Mo–CH2CHCCH2 bond cleavage in adsorbed Mo(CH2CHCCH2), giving Mo* + CH2CHCCH2*, on Mo(110); harmonic transition-state theory on rev-vdW-DF2 (remark: this method missed its lab check on barriers); log10 of the backward rate constant in s⁻¹ (300 °C, per site at unit coverages): 6.9
Hf0.5Zr0.5O2 in space group Pca2₁ (No. 29), single-domain (011) epitaxial film at -1% in-plane biaxial strain, single Hf16Zr16O64 SQS, 1 ∥ long axis, 3 ∥ polarization defined relative to the fluorite phase; r²SCAN (remark: not checked against measurements); piezoelectric constant e33: -1.33 C/m²; piezoelectric constant e31: -1.44 C/m²; piezoelectric constant e32: -1.52 C/m²; piezoelectric constant e15: -0.17 C/m²; piezoelectric constant e24: 0.75 C/m²
a-In2O3, H atom (neighbours In at 1.80 Å (which has 4 O); nearest O at 2.85 and 2.94 Å) at an O vacancy holding one H (charge 0; as H on metal; the missing O was bonded to 3 In; nearest metals In at 2.1 Å, In at 2.5 Å, In at 2.5 Å, In at 3.3 Å and In at 3.6 Å); HSE06 on r²SCAN geometries (remark: not checked against measurements; a learned potential made the glass; it may ionize in a larger cell; this form is never the stable one in HSE06); isotropic ¹H hyperfine coupling: 27.8 MHz; principal ¹H hyperfine value (smallest in size): 22.8 MHz; principal ¹H hyperfine value (middle in size): 23.1 MHz; principal ¹H hyperfine value (largest in size): 37.7 MHz
bare Ru(0001), HfI4 adsorbed on a full inhibitor layer of bis(dimethylamino)dimethylsilane (bound by SiMe2(NMe2)2 → SiC6H17N2* + ½ H2; 1.9 per nm²), 1.57 nm² cell, gas at 10 Pa; transition-state theory on r²SCAN+rVV10 (remark: not checked against measurements; it binds more strongly between the inhibitors; with estimated vibrations); log10 of the equilibrium fractional coverage by the intact molecule, ignoring reactions (250 °C): -10.1
amorphous SiO2 with a methylated surface, used as a model of SiOCH, having 2.8 Si-CH3 and 1.4 OH per square nanometer, H2 adsorbed on a full inhibitor layer of pivalic acid (bound by tBuCOOH + OH* → C5H9O2* + H2O; 0.7 per nm²), 1.45 nm² of surface per supercell; transition-state theory on ωB97M-V//r²SCAN+rVV10 (remark: r2SCAN+rVV10 missed its lab check on layers' densities and losses; one patch of a glass that a learned potential made; the slab may have a lower form); Arrhenius activation energy of molecular desorption (250 °C): 0.01 eV; log10 of the rate constant of molecular desorption in s⁻¹ (150 °C): 11.8; log10 of the rate constant of molecular desorption in s⁻¹ (250 °C): 11.8; log10 of the rate constant of molecular desorption in s⁻¹ (350 °C): 11.8; log10 of the rate constant of molecular desorption in s⁻¹ (450 °C): 11.8
reaction Rh(acac)3(g) + 7/2 CH3CH(CH3)OH(g) → Rh(s) + Hacac(g) + 7/2 CH3C(CH3)O(g) + 4 CH3CHO(g) + C2H4(g), Hacac: acetylacetone (enol), acac: acetylacetonate; optB88-vdW//rev-vdW-DF2 (remark: this method missed its lab check, putting depositions too far uphill); electronic reaction energy: 3.78 eV; reaction free energy with each gas at 1 bar (200 °C): -1.41 eV; reaction free energy with each gas at 1 bar (300 °C): -2.35 eV; reaction free energy with each gas at 1 bar (400 °C): -3.29 eV
exchange reaction SiH3N(CH3)2(g) + SiCl4(g) → SiH2ClN(CH3)2(g) + SiHCl3(g); ωB97X-D3(BJ); activation entropy at 298 K and 1 bar (from separated reactants, singlet path): -172.9 J/(mol K); zero-point contribution to the activation enthalpy (from separated reactants, singlet path): 8.6 kJ/mol
isolated neutral Zn–Sn diatomic system, lowest-energy state found, separate α and β spatial orbitals; scalar-relativistic r²SCAN; expectation value of S² (0.3 Å apart): 2.01; expectation value of S² (0.35 Å apart): 1.00; expectation value of S² (0.4 Å apart): 0.00; expectation value of S² (0.45 Å apart): 0.00; expectation value of S² (0.5 Å apart): 0.00; expectation value of S² (0.6 Å apart): 0.00